Simulation summary

amorphous Ge50Ga18Se32 was studied in r²SCAN (remark: a learned potential made the glass), where its static dielectric constant equals 18.0.
Al$_{0.57}$Zr$_{0.22}$Si$_{0.21}$O$_{1.71}$ glass was studied in r²SCAN (remark: a learned potential made the glass), where its static dielectric constant equals 10.1.